We ran r2SCAN on NiHf6N4 (Cmcm, No. 63) and found that its shear modulus is 140 GPa and its Young's modulus is 348 GPa. When Ti2NbRe (Fm-3m, No. 225) is calculated with r2SCAN, the shear modulus is 41 GPa and the Young's modulus is 114 GPa.